MoPt2-type VNi$_2$, (001)-oriented surface, film thickness 15.0 Å
functional: LDA
remark: doubtful: it includes the strain energy of another functional's geometry
surface energy: 3.27 J/m²

SiC$_3$ (space group R3m), (11$\bar{2}$0)-oriented surface, film thickness 5.6 Å
functional: MEAM (force field)
surface energy: 2.82 J/m²

Ge3SSeTe (space group P3m1), (11-20) facet, film 5.9 angstroms in thickness
functional: PBEsol
surface energy: 0.43 J/m²

zinc-blende CdSe, (110)-oriented surface, film thickness 10.9 Å
functional: Stillinger-Weber (force field)
surface energy: 0.78 J/m²

SnGe$_4$C (space group P3m1), (11$\bar{2}$0)-oriented surface, film thickness 5.8 Å
functional: r2SCAN
remark: doubtful: it includes the strain energy of another functional's geometry
surface energy: 0.35 J/m²

ordered CsBr$_{0.5}$I$_{0.5}$ (space group P4/mmm), (110)-oriented surface, film thickness 6.2 Å
functional: MACE-MPA-0 (machine-learned potential)
surface energy: 0.15 J/m²

ThCl4 (space group I41/amd), (110) surface, 9.0 Å film
functional: r2SCAN
surface energy: 0.30 J/m²

PdSi (space group P4/nmm), (101)-oriented surface, film thickness 11.3 Å
functional: LDA
remark: doubtful: it includes the strain energy of another functional's geometry
surface energy: 1.70 J/m²

ordered Ta$_{0.5}$Nb$_{0.5}$C (space group P$\bar{6}$m2), (11$\bar{2}$0)-oriented surface, film thickness 6.1 Å
functional: PBE
surface energy: 2.42 J/m²

LiAg2 (space group P-3m1), (0001) surface, 13.6 Å film
functional: PBE+D3
surface energy: 1.06 J/m²

ordered Mg$_{0.5}$Zn$_{0.5}$O (space group Pmmn), (010)-oriented surface, film thickness 8.5 Å
functional: PBEsol
surface energy: 0.88 J/m²

TiAs (space group P6$_3$/mmc), (11$\bar{2}$0)-oriented surface, film thickness 9.0 Å
functional: PBE
remark: doubtful: it includes the strain energy of another functional's geometry
surface energy: 1.41 J/m²